crystal; system; theory; remark; ¹¹B Fermi contact term A_iso [MHz]; b(¹¹B) (A∥ = a + 2b) [MHz]
c-boron nitride; N vacancy adjacent to Mg substituting for B, charge +1, spin 1/2, about C3v symmetry, nucleus: B with 4 N at 1.55 to 1.57 Å, 2.58 Å from the atom with the most spin, mean of 3 alike; r²SCAN on HSE06 geometries; in a test radical the isotropic part was over 25% off the all-electron value; 3.69; 0.76